Simulation summary

Nb4TaZrN6 (space group P3m1), at 20 GPa
functional: DFT-LDA
electronic DOS in a window of about ±0.4 eV centered on the Fermi energy: 0.415 states/eV per atom

WMoN2 (space group P-6m2), P-6m2 order with 62% unlike pairs
functional: r²SCAN
electronic DOS in a window of about ±0.4 eV centered on the Fermi energy: 0.529 states/eV per atom
E − E(P-6m2 order, 25% unlike pairs): 3.885 meV/atom